When MnSbF8 (space group P-1) is calculated with r²SCAN+U+rVV10, the volume per atom is 14.0 Å^3/atom.
We ran PBE on Sc3SnB4 (space group P-6m2) and found that its modulus of rigidity (G) is 108 GPa and its Young's modulus (Y) is 256 GPa.
When Pb2LuNbO6 (space group R3) is calculated with r²SCAN+rVV10, the mass density is 9.14 g/cm^3, the decomposition energy (negative if stable) is 26 meV per atom and the crystal binding energy relative to isolated atoms is 6.04 eV/atom.
We ran a test of r²SCAN's magnetic order (no splitting calculated) on CuCrO(AsO4) (space group C2/c) and found that its HSE06 mean altermagnetic band splitting is 0.000 eV.
When Sr3Mn2Sb2Te2 (space group P-3m1) is calculated with r²SCAN, the largest atomic magnetic moment is 4.28 μ_B, the μ_0M is 0.00 T and the lowest energy among non-FM spin configurations, referenced to FM is -206 meV per magnetic atom.
We ran r²SCAN on Cu3Mn5O12 (space group Immm) and found that its net magnetic moment μ is 0.70 μB/atom.
When BeCrBO4 (space group C2/m) is calculated with PBE, the mass density is 4.03 g/cm^3, the decomposition energy (negative if stable) is 129 meV per atom and the crystal binding energy relative to isolated atoms is 6.00 eV/atom.
We ran r²SCAN on MgZrIn2 (space group P4/mmm) and found that its bulk modulus B_0 is 69 GPa.
When CdSc2S4 (space group Fd-3m) (temperature: 300, carriers: electrons, doping: 19) is calculated with r²SCAN, the computed bandgap used in the calculation is 1.83 eV.
When Li4CuAlSe4 (space group P21/m) is calculated with r²SCAN+rVV10, the mass density is 3.92 g/cm^3, the decomposition energy (negative if stable) is 24 meV per atom and the crystal binding energy relative to isolated atoms is 3.65 eV/atom.
We ran r²SCAN on Li2GeO3 (space group Aem2) and found that its mass density is 3.39 g/cm^3 and its crystal binding energy relative to isolated atoms is 4.70 eV/atom. In the lab, Li2GeO3 (Cmc21) shows a density of 3.49 g/cm³ (single crystal).
When ZrVF6 (space group Fm-3m) is calculated with PBEsol, the ΔE_f is -3.26 eV/atom.
When Ca3Ni5Ga (space group Imma) is calculated with r²SCAN, the mass density is 5.68 g/cm^3, the decomposition energy (negative if stable) is 39 meV per atom, the crystal binding energy relative to isolated atoms is 3.80 eV/atom and the Fermi-level density of states is 0.57 per eV per atom.
When ScOs2O6 (space group P21/c) is calculated with r²SCAN, the volume per atom is 11.1 Å^3/atom.
When NaNiBO3 (space group C2/c) is calculated with r²SCAN+U, the largest atomic magnetic moment is 1.72 μ_B, the μ_0M is 0.00 T and the lowest energy among non-FM spin configurations, referenced to FM is -6 meV per magnetic atom.
We ran r²SCAN on Li2CrMoS4 (space group P2/c) and found that its largest atomic magnetic moment is 2.69 μ_B and its μ_0M is 0.00 T.